Mg2UTeO8 (Cmmm)
functional: r²SCAN
r²SCAN bandgap excluding SOC: 1.71 eV

C8H4N16O2 (P2_1/c)
functional: r²SCAN
r²SCAN bandgap excluding SOC: 1.58 eV

C11H10BF2IN2 (P-1)
functional: r²SCAN
r²SCAN bandgap excluding SOC: 1.83 eV

CaAl2Sb2O7 (R32)
functional: r²SCAN
r²SCAN bandgap excluding SOC: 3.67 eV

CsH2ClF8 (P-1)
functional: r²SCAN
r²SCAN bandgap excluding SOC: 3.09 eV

BaAl2Cl8 (P2/c)
functional: r²SCAN
r²SCAN bandgap excluding SOC: 6.26 eV

C15H17ClO (P2_1)
functional: r²SCAN
r²SCAN bandgap excluding SOC: 2.95 eV

CdC7H2O6·3H2O (P1)
functional: r²SCAN
r²SCAN bandgap excluding SOC: 3.22 eV

HfO2 (Pmn2_1)
functional: r²SCAN
r²SCAN bandgap excluding SOC: 4.34 eV
experiment: HfO2 (phase not stated): band gap 5.6 eV

TaRhCuGa (F-43m)
functional: r²SCAN
r²SCAN bandgap excluding SOC: 0.08 eV

LaCuSnS3 (P2_1/m)
functional: r²SCAN
r²SCAN bandgap excluding SOC: 1.68 eV

Ag2ZrF6 (P21/c)
functional: r²SCAN
r²SCAN bandgap excluding SOC: 2.96 eV